Q: What does GW (G0W0@r2SCAN) give for AsK5Mo4O16 (No. 2) (start: r²SCAN)?
A: The calculated band gap is 5.77 eV.

Task: estimate the DFT-PBEsol result for Mo2TcSi (molybdenum technetium silicide) (No. 86).
Answer: calculated band gap 0.00 eV